Simulation summary

Q: What does DFT (PBEsol) give for trigonal Co3Ni4Cu3 (P3m1, trigonal)?
A: The a-axis lattice constant is 2.467 Å, the lattice constant c is 20.22 Å, the density is 9.382 g/cm3, the mean nearest-neighbour distance is 2.439 Å, the smallest first-neighbour distance of cobalt is 2.396 Å and the first-shell Co bond distance (max.) is 2.528 Å.

Task: estimate the DFT (PBEsol) result for trigonal In2GaAs3 (P3m1, trigonal).
Answer: formation energy per atom -0.21 eV atom⁻¹

Task: estimate the vdW-DF-cx result for KSrHfBiO6 (F-43m).
Answer: theoretical VBM–CBM gap 0.98 eV

Q: What does DFT (PBEsol) give for Cu8SbAs3 (Amm2) (-0.5% biaxial strain in the (010) plane)?
A: The near-Fermi-level density of states (DOS, window half-width ≈ 0.4 eV) is 0.310 states/eV per atom.

Task: estimate the PBE+U result for Tl2Co2O3 (P43212).
Answer: volume 16.0 Å³/atom

Task: estimate the PBEsol+U result for rhombohedral InFe3O6 (R3, rhombohedral) (under biaxial strain of +2% in the (0001) plane).
Answer: highest spin moment of any atom 4.225 μB

Q: What does MACE-MPA-0 (machine-learned potential) give for trigonal MgCd2ZnO4 (P3m1, trigonal) (under biaxial strain of -0.5% in the (11-20) plane)?
A: The volume is 14.5 Å³/atom.

Q: What does PET-OMat-S (machine-learned potential) give for MgCd2ZnSe4 (P1)?
A: The modulus of rigidity (Hill average) is 18.15 GPa, the modulus of elasticity (Hill average) is 48.17 GPa, the largest normal-mode wavenumber at the simulation cell's Brillouin-zone center is 287.1 cm⁻¹, the energy relative to the Amm2 ordering is 2.661 meV atom⁻¹, the Voigt-Reuss-Hill Poisson ratio ν_VRH is 0.327 and the aggregate compressional wave velocity VP is 3.852 km/s.

Task: estimate the r2SCAN meta-GGA result for BiAlO3 (I4/mcm).
Answer: formation energy per atom -2.23 eV atom⁻¹

Q: What does PET-OMAD-S+D3(BJ) (machine-learned potential) give for NaTaSeS (P-6m2) (remark: without LO-TO splitting)?
A: The top zone-centre optical mode is 378 cm⁻¹.

Task: estimate the PET-OMAD-S (machine-learned potential) result for rhombohedral CsGeCl3 (R3m) (on the lattice of CsGeBr3).
Answer: C44 6.25 GPa, Voigt-Reuss-Hill Poisson ratio ν_VRH 0.132, aggregate compressional wave velocity VP 1.905 km/s, S-wave velocity of the polycrystalline material 1.240 km/s and Debye temperature derived from elastic moduli 125.5 K

Task: estimate the WC result for cubic Ca3AsI3 (Pm-3m, cubic).
Answer: me* 0.33 mₑ